Calculated properties

ordered RuCl₁.₅Br₁.₅ [Pm]
functional: r2SCAN meta-GGA
remark: doubtful
density of states N(E) averaged over approximately E<sub>F</sub> ± 0.4 eV: 0.547 states/eV per atom

GeSi<sub>3</sub>C<sub>3</sub>Sn [P3m1], Al atom occupying a Si lattice site (Al<sub>Si</sub>) (next to 3 C), 1/12 substitution
functional: DFT-LDA
remark: doubtful
density of states N(E) averaged over approximately E<sub>F</sub> ± 0.4 eV: 0.105 states/eV per atom

alpha-tin, substitutional B impurity (B<sub>Sn</sub>), 1/32 substitution
functional: r2SCAN meta-GGA
density of states N(E) averaged over approximately E<sub>F</sub> ± 0.4 eV: 0.102 states/eV per atom

magnesium selenide MgSe<sub>2</sub> [P6<sub>3</sub>/mmc]
functional: rSCAN
density of states N(E) averaged over approximately E<sub>F</sub> ± 0.4 eV: 0.112 states/eV per atom

Ag3Sb [Pmm2]
functional: r2SCAN meta-GGA
density of states N(E) averaged over approximately E<sub>F</sub> ± 0.4 eV: 0.255 states/eV per atom

HfZr<sub>3</sub>CN<sub>3</sub> [Pmmm], Mo atom occupying a Hf lattice site (Mo<sub>Hf</sub>), 1/4 substitution
functional: r2SCAN meta-GGA
density of states N(E) averaged over approximately E<sub>F</sub> ± 0.4 eV: 0.258 states/eV per atom

cobalt nickel aluminum silicide CoNi<sub>4</sub>Al<sub>2</sub>Si<sub>3</sub> [Amm2]
functional: DFT (PBEsol)
density of states N(E) averaged over approximately E<sub>F</sub> ± 0.4 eV: 0.392 states/eV per atom
ΔH<sub>mix</sub> relative to CoNi<sub>4</sub>Al<sub>5</sub> (Cmmm) and CoNi<sub>4</sub>Si<sub>5</sub> (Cmmm): -48.56 meV/atom

Hf<sub>2</sub>CSn MAX phase, N atom occupying a C lattice site (N<sub>C</sub>), 25% N-doped
functional: WC
density of states N(E) averaged over approximately E<sub>F</sub> ± 0.4 eV: 0.367 states/eV per atom